First-principles data

Within DFT (PBEsol), BaIrRh [Imma] is found to have a bulk modulus B0 of 132 GPa.
Cs2K2Na3LiTe4 [Fmm2] was studied in DFT (PBEsol), where its bulk modulus B0 equals 17 GPa.
Mg2SnSiAs4 [I-4] was studied in CAM-B3LYP, where its bulk modulus B0 equals 62 GPa.
Within EAM (force field), TiNiPd2 [P4/mmm] is found to have a bulk modulus B0 of 134 GPa.
Ba4LiAg3P4 [Imm2] was studied in MACE-MPA-0 (machine-learned potential), where its bulk modulus B0 equals 50 GPa.
LaYPt2 [Amm2] was studied in hybrid DFT (HSE06), where its bulk modulus B0 equals 96 GPa.
Ti5Pt3 [P4/mmm] was studied in DFT (PBEsol), where its bulk modulus B0 equals 181 GPa.
KNa2AuS2 [Pnnm] was studied in hybrid DFT (HSE06), where its bulk modulus B0 equals 17 GPa.
Ti5Cr [P-1] was studied in DFT (PBEsol), where its bulk modulus B0 equals 124 GPa.
Within PET-OMAD-S (machine-learned potential), CaTlInBr3Cl [Cm] is found to have a bulk modulus B0 of 11 GPa.
Ge2ScSbSe5 [R3m] was studied in r2SCAN+rVV10, where its bulk modulus B0 equals 32 GPa.
NiCu4Sn [F-43m] was studied in DFT (r2SCAN), where its bulk modulus B0 equals 143 GPa.